Computed values

DFT (r2SCAN) run on Ta3Mo (Immm) finished: L* value = 77, CIELAB a* = 2, CIELAB yellow-blue coordinate b* = 0.00, chroma in the CIE L*a*b* colour space = 2
DFT (r2SCAN) run on Zn3Rh2La2 (C2/m, monoclinic) finished: L* value = 77, CIELAB a* = 0.00, CIELAB yellow-blue coordinate b* = 2, chroma in the CIE L*a*b* colour space = 2
DFT (r2SCAN) run on Zn3Ag4La2 (Fmmm, orthorhombic) finished: L* value = 83, CIELAB a* = -1, CIELAB yellow-blue coordinate b* = 5, chroma in the CIE L*a*b* colour space = 5
DFT (r2SCAN) run on AgRh2Mg5 (Pbam, orthorhombic) finished: L* value = 77, CIELAB a* = 2, CIELAB yellow-blue coordinate b* = -1, chroma in the CIE L*a*b* colour space = 2
DFT (r2SCAN) run on Ni5Mo (P-62m, hexagonal) finished: L* value = 84, CIELAB a* = -1, CIELAB yellow-blue coordinate b* = -4, chroma in the CIE L*a*b* colour space = 4
DFT (r2SCAN) run on ReYbBa2O6 (Fm-3m, cubic) finished: L* value = 37, CIELAB a* = -8, CIELAB yellow-blue coordinate b* = -10, chroma in the CIE L*a*b* colour space = 13
DFT (r2SCAN) run on Ag2EuSi2 (I4/mmm, tetragonal) finished: L* value = 72, CIELAB a* = -1, CIELAB yellow-blue coordinate b* = 4, chroma in the CIE L*a*b* colour space = 4
DFT (r2SCAN) run on Ga2Yb (P63/mmc, hexagonal) finished: L* value = 84, CIELAB a* = -4, CIELAB yellow-blue coordinate b* = 1, chroma in the CIE L*a*b* colour space = 5
DFT (r2SCAN) run on AlAg5 (P2/m, monoclinic) finished: L* value = 90, CIELAB a* = 3, CIELAB yellow-blue coordinate b* = 7, chroma in the CIE L*a*b* colour space = 8
DFT (r2SCAN) run on Al2Zr (P63/mmc, hexagonal) finished: L* value = 79, CIELAB a* = 0.00, CIELAB yellow-blue coordinate b* = 1, chroma in the CIE L*a*b* colour space = 1
DFT (r2SCAN) run on PdCaSr2Ba (P4/mmm, tetragonal) finished: L* value = 77, CIELAB a* = -2, CIELAB yellow-blue coordinate b* = 3, chroma in the CIE L*a*b* colour space = 4
DFT (r2SCAN) run on Ag3BaSi (P4/nmm, tetragonal) finished: L* value = 79, CIELAB a* = -1, CIELAB yellow-blue coordinate b* = 4, chroma in the CIE L*a*b* colour space = 5
DFT (r2SCAN) run on Ba2Ag4In3Ga (P-4m2) finished: L* value = 87, CIELAB a* = -2, CIELAB yellow-blue coordinate b* = 8, chroma in the CIE L*a*b* colour space = 8
DFT (r2SCAN) run on In2ZnPtBa (P4/nmm, tetragonal) finished: L* value = 84, CIELAB a* = -4, CIELAB yellow-blue coordinate b* = 13, chroma in the CIE L*a*b* colour space = 14
DFT (r2SCAN) run on Ta8Nb (I4/mmm) finished: L* value = 69, CIELAB a* = 12, CIELAB yellow-blue coordinate b* = -4, chroma in the CIE L*a*b* colour space = 12
DFT (r2SCAN) run on SnAuPd6 (C2/m, monoclinic) finished: L* value = 82, CIELAB a* = 0.00, CIELAB yellow-blue coordinate b* = 5, chroma in the CIE L*a*b* colour space = 5
DFT (r2SCAN) run on Ni9Zr2Sb (P4/mmm, tetragonal) finished: L* value = 81, CIELAB a* = 5, CIELAB yellow-blue coordinate b* = 2, chroma in the CIE L*a*b* colour space = 5
DFT (r2SCAN) run on Mg3La2Ba (P4/mmm, tetragonal) finished: L* value = 80, CIELAB a* = -4, CIELAB yellow-blue coordinate b* = 3, chroma in the CIE L*a*b* colour space = 5
DFT (r2SCAN) run on LaHfSn3 (P63/mmc) finished: L* value = 80, CIELAB a* = -2, CIELAB yellow-blue coordinate b* = 5, chroma in the CIE L*a*b* colour space = 5
DFT (r2SCAN) run on Pt9TaMg2 (P4/mmm, tetragonal) finished: L* value = 84, CIELAB a* = -3, CIELAB yellow-blue coordinate b* = 0.00, chroma in the CIE L*a*b* colour space = 3
DFT (r2SCAN) run on NdMo6Se8 (R-3) finished: L* value = 71, CIELAB a* = 1, CIELAB yellow-blue coordinate b* = -1, chroma in the CIE L*a*b* colour space = 1
DFT (r2SCAN) run on Co2YSi2 (I4/mmm, tetragonal) finished: L* value = 71, CIELAB a* = 7, CIELAB yellow-blue coordinate b* = 0.00, chroma in the CIE L*a*b* colour space = 7
DFT (r2SCAN) run on B2 AuYb finished: L* value = 75, CIELAB a* = 8, CIELAB yellow-blue coordinate b* = 19, chroma in the CIE L*a*b* colour space = 21
DFT (r2SCAN) run on Al4IrEuSi2 (P4/mmm, tetragonal) finished: L* value = 75, CIELAB a* = -1, CIELAB yellow-blue coordinate b* = 1, chroma in the CIE L*a*b* colour space = 1
DFT (r2SCAN) run on Ni2TlSe2 (I4/mmm, tetragonal) finished: L* value = 67, CIELAB a* = -10, CIELAB yellow-blue coordinate b* = 1, chroma in the CIE L*a*b* colour space = 10
DFT (r2SCAN) run on YCo2Si4 (Pnma) finished: L* value = 76, CIELAB a* = -2, CIELAB yellow-blue coordinate b* = 0.00, chroma in the CIE L*a*b* colour space = 2
DFT (r2SCAN) run on PdSb2O4 (P4/ncc, tetragonal) finished: L* value = 53, CIELAB a* = 0.00, CIELAB yellow-blue coordinate b* = 1, chroma in the CIE L*a*b* colour space = 1
DFT (r2SCAN) run on Zn2Au2ZrMg (P-3m1, trigonal) finished: L* value = 74, CIELAB a* = 2, CIELAB yellow-blue coordinate b* = -2, chroma in the CIE L*a*b* colour space = 3
DFT (r2SCAN) run on Ru2CoHf3 (P4/mmm, tetragonal) finished: L* value = 75, CIELAB a* = -1, CIELAB yellow-blue coordinate b* = 1, chroma in the CIE L*a*b* colour space = 1
DFT (r2SCAN) run on Cu2PtIr3B3 (Amm2, orthorhombic) finished: L* value = 77, CIELAB a* = 0.00, CIELAB yellow-blue coordinate b* = 2, chroma in the CIE L*a*b* colour space = 2
DFT (r2SCAN) run on Pt4Ag3 (Cm) finished: L* value = 85, CIELAB a* = 0.00, CIELAB yellow-blue coordinate b* = 4, chroma in the CIE L*a*b* colour space = 4
DFT (r2SCAN) run on Au3PdSc4 (Pmmm, orthorhombic) finished: L* value = 65, CIELAB a* = 17, CIELAB yellow-blue coordinate b* = 15, chroma in the CIE L*a*b* colour space = 23